Computed values

According to diffusion Monte Carlo on cohesion (with LDA's fixed nodes, against r²SCAN+rVV10), BaBeSiO4 (P63) has a DMC correction to E_coh of -0.15 eV/atom.
According to r2SCAN, AuPO3 (Pnna) has a crystallographic density Dx of 4.94 g/cm^3, a ΔE vs. competing phases of 48 meV/atom and a cohesive energy of 4.58 eV/atom.